r²SCAN+rVV10 gives bis(ethylbenzene)molybdenum adsorbed on a full inhibitor layer of (dimethylamino)trimethylsilane (bound by SiMe3(NMe2) + H* → SiC3H9* + C2H7N; 2.8 per nm²), less one molecule per cell, on amorphous SiO2 with 4.1×10¹⁴ OH/cm² (lateral cell area: 1.45 nm²) (remark: one patch of a glass that a learned potential made; the slab has a lower form) a shortest distance from the molecule's H to an inhibitor's H of 2.17 Å, a height of the precursor's Mo above the undisturbed layer's top heavy atom of 1.2 Å and a net Bader charge of the adsorbed molecule of 0.02 e.
r²SCAN on r²SCAN+rVV10 geometries predicts that one triplet O2 molecule in amorphous SiOCN with 11% H (modelled as Si40O40N18C10H14) (at one cell's bottleneck, in a ring of 7 Si, 2 N and 5 O atoms, centred 1.73 Å from the nearest atom of the undisturbed glass, closest contact O to O 2.37 Å) (remark: not checked against measurements; the glass is a bond-switching model; the search can miss sites where the gas takes an electron or reacts) has a barrier to permeation (highest point of the easiest path through the glass, relative to the free gas) of 1.83 eV and a barrier to diffusion (highest point of the easiest path through the glass, relative to the lowest site) of 1.93 eV.
r2SCAN meta-GGA gives an O atom (bonded to 1 In, 1 Ga and 1 Zn; 3.78 Å from the defect) at an O vacancy (charge +2; the missing O was bonded to 3 In; nearest metals In at 2.2 Å, In at 2.3 Å, In at 2.6 Å, Ga at 3.3 Å and Zn at 3.7 Å) in InGaZnO4 in a low-density amorphous state at 4.75 g/cm³ (remark: not checked against measurements; a learned potential made the glass; includes a lasting rearrangement of the glass; without the cell's charged background, about 0.2 eV higher per unit of positive charge; with the core hole its sign may differ) an initial-state O 1s binding-energy shift (relative to its element's mean in the defect-free film) of 0.07 eV and an initial-state O 1s binding-energy shift (relative to the same atom without the defect) of -0.01 eV.
transition-state theory on r²SCAN-D4//PBE0-D3(BJ) predicts that the gas-phase reaction Hf(NMe2)3(NEtMe) → HfH(NMe2)3 + MeN=CHMe (remark: not checked against measurements; the saddle lies below the separated products) has a log10 of the high-pressure rate constant in s⁻¹ (200 °C) of -5.0, a log10 of the high-pressure rate constant in s⁻¹ (300 °C) of -1.9 and a log10 of the high-pressure rate constant in s⁻¹ (400 °C) of 0.4.
rev-vdW-DF2 gives the decomposition of HCOOH* to HCOO* + H* on the (110) surface of molybdenum precovered with ethylbenzene at 1.7 molecules per square nanometer (1.75 nm² cell, PhEt: ethylbenzene) (remark: not checked against measurements; the search may have missed a lower arrangement of the layer) a reaction energy (each species adsorbed separately) of -1.22 eV.
ωB97X-D3(BJ) predicts that gaseous Cu(hfac) (name: (hexafluoroacetylacetonato)copper) has a zero-point energy of 1.845 eV.
HSE06 on r²SCAN geometries predicts that an In atom (bonded to 5 O; 2.60 Å from the defect) at an O vacancy holding two H (charge +2; as one H on metal and a hydroxyl; the missing O was bonded to 3 In and 1 Zn; nearest metals Zn at 1.9 Å, In at 2.1 Å, In at 2.2 Å, In at 2.4 Å and In at 3.6 Å) in amorphous oxide with a metal composition of In:Ga:Zn = 4:1:1 (remark: such values missed their lab check, which had only other elements; a learned potential made the glass) has a quadrupole coupling C_Q of ¹¹⁵In of -215 MHz.
HSE06 on r²SCAN geometries predicts that β-Ga2O3 (space group C2/m) doped with 1.6×10²¹ cm⁻³ Ce (4.17% substitution on the Ga sublattice) (dopants: neutral and periodic, site neighbors: 6 O, lattice: undoped r2SCAN, site symmetry: m, SOC: off) (remark: not checked against measurements) has a share of the conduction band edge on Ce of 0.8 % and a spin splitting of the conduction band edge (minority minus majority) of 0.000 eV.
r2SCAN meta-GGA gives a single palladium adatom on the palladium-terminated (11-20) face of Fe2P-structured Pd2Si (non-reconstructed surface, lowest-γ termination) (remark: this method missed its lab check on pure metals' adatoms; a lower path may exist; this ideal face wouldn't be stable in equilibrium; the crystal distorts easily, so it may depend on the cell) a migration barrier (across [001]) of 1.21 eV.
ωB97M-V/SMD//B3LYP-D4 gives the first intermediate in the aqueous cleavage of the Zn-O bond of Zn(OH)(H2O)2-OZn(OH)(H2O)2 (a cluster model of an oxide of In, Ga, Zn or Sn, such as IGZO or ITO) by two HF (3 further explicit waters, etchant at 1 mol/L, its parts already together, a path on which the metal first binds the new group; at this point: with the bond whole and a new group other than water on the metal) a Zn-O Wiberg bond order (bond to the leaving group) of 0.16, an intrinsic atomic orbital charge on the central Zn of 1.56 e, an intrinsic atomic orbital charge on the leaving O of -1.10 e and a Zn-F Wiberg bond order (new bond) of 0.17.
vdW-DF2 predicts that HCl adsorbed on bare Ni(100) (coverage 1.04 per nm², reacted: split into Cl (on Ni) and H (on Ni), 1 Cl-H bond opened) (remark: the same calculation in r2SCAN+rVV10 missed its lab check; other products may be lower) has a reactive adsorption energy from the gas (negative if exothermic) of -1.45 eV.
a collision-limit estimate on ωB97M(2)//PBE0-D3(BJ) gives the gas-phase reaction W(CO)5(N2) → W(CO)5 + N2 (remark: not checked against measurements) a log10 of an upper bound on the high-pressure rate constant in s⁻¹ (200 °C) of 6.3, a log10 of an upper bound on the high-pressure rate constant in s⁻¹ (300 °C) of 8.2 and a log10 of an upper bound on the high-pressure rate constant in s⁻¹ (400 °C) of 9.6.
rev-vdW-DF2 predicts that RuO(OH) adsorbed on Ru/Si-terminated CsCl-type RuSi(110) has a net Bader charge on the adsorbate of -1.05 e, a work function change on adsorption (one adsorbate per 0.97 nm²) of -0.08 eV and a highest harmonic wavenumber of the adsorbate of 3611 cm-1.
r²SCAN-D4//ωB97X-D3(BJ) predicts that gas-phase TiOBr2 fragmenting into TiOBr and atomic bromine (remark: not checked against measurements) has a bond dissociation energy at 0 K of 4.11 eV.
r²SCAN molecular dynamics gives one impact of a neutral 6.8 eV Xe atom on clean (111) surface of platinum (projectile launched 45° from the normal, aimed to miss one top-layer platinum atom by 1.53 Å and another by 1.54 Å, 0 K substrate) (remark: one trajectory, not a mean) a kinetic energy of the atoms that stay (at the run's end, after 424 fs) of 0.79 eV, a gain in potential energy (at the run's end, after 424 fs) of 1.08 eV and an energy carried off by the damping that stands for the surrounding solid (at the run's end, after 424 fs) of 0.83 eV.
RPBE gives an ordered alloy with B on 1 of 32 Si sites in silicon (Fd-3m) (charge-neutral Si31B cell with I-43m symmetry, sheared on the (111) plane in the [11-2] direction, remaining stresses relaxed to zero) a true shear stress (at 35% shear strain) of 7.53 GPa.
r2SCAN meta-GGA predicts that an extra Ir atom in hydrogenated amorphous silicon nitride (SiN:H) with 20% H (charge +3, mean over cells' lowest sites) (remark: this method missed its lab check; the glass is a bond-switching model) has a distance from Ir to its nearest atom of 1.59 Å.
r²SCAN ΔSCF on r²SCAN+rVV10 geometries gives a surface Al atom (bonded to 6 Ru and 3 Al, and to S of the adsorbate; level with the adsorbate-free surface's top heavy atom) beside intact adsorbed COS on clean RuAl(110) surface (surface concentration Γ = 1.00 nm⁻²) (remark: its lab check passed, but had no case like this; at best metastable, as a reacted form is lower) a core-level Al 2p3/2 binding-energy shift (relative to the substrate's own line) of 0.53 eV, an initial-state part of the Al 2p3/2 shift (relative to the substrate's own line) of 0.68 eV and a final-state (screening) part of the Al 2p3/2 shift (relative to the substrate's own line) of -0.15 eV.
B2GP-PLYP-D3(BJ)//ωB97X-D3(BJ) predicts that the GeF(OH)⁺ + OH + 2e⁻ channel in electron ionization of gas-phase GeF(OH)2 (remark: not checked against measurements) has a thermochemical threshold energy at 0 K of 12.54 eV.
r²SCAN with semicore states predicts that an O atom (bonded to 1 In and 2 Ga at 1.82 to 2.30 Å) in amorphous oxide with a metal composition of In:Ga:Zn = 2:2:1 (pristine structure from quench run 1) (remark: such values missed their lab check; a learned potential made the glass) has a quadrupole coupling C_Q of ¹⁷O of 5.07 MHz.
HISS gives a nitrogen-for-oxygen substitution (NO) in monoclinic gallium(III) oxide (O sublattice position coordinated by 3 Ga atoms, mean separation 1.87 Å, total spin magnetization 1 μB (charge state +2), 0 μB (charge state +1), metastable state of the +2 defect) (remark: such values missed their lab check) a vertical emission energy if radiative (electron capture at charge +2) of 3.25 eV.
ωB97M-V//PBE0-D3(BJ) predicts that the gas-phase reaction Zn(vinyl)Cl → ZnHCl + C2H2 (remark: not checked against measurements) has a reaction enthalpy at 298 K of 158.5 kJ/mol, a Gibbs energy of reaction at 298 K and 1 bar of 121 kJ/mol, a Gibbs energy of reaction at 500 K and 1 bar of 95 kJ/mol and a Gibbs energy of reaction at 700 K and 1 bar of 67 kJ/mol.
r²SCAN+rVV10//rev-vdW-DF2 predicts that the reaction AlH2(Me-amd)* → AlH(Me-amd)* + H* on Ru(0001) (Me-amd: N,N'-dimethylacetamidinate) (remark: this method puts whole depositions too far uphill) has a reaction energy (each species adsorbed separately) of -0.10 eV.
r2SCAN meta-GGA gives a germanium-for-nitrogen substitution (GeN) in hexagonal gallium(III) nitride (total spin moment of 2 μB in the +3 charge state and 3 μB in the +2 charge state) (remark: one charge is never the lowest (negative U); the same atoms are lower as another defect; the spin is unsure; a lower electronic state was found; one charge would lose its carrier to a band; from an extrapolated curve; such values missed their lab check) a relaxation energy (charge +3, from the geometry of charge +2) of 0.55 eV.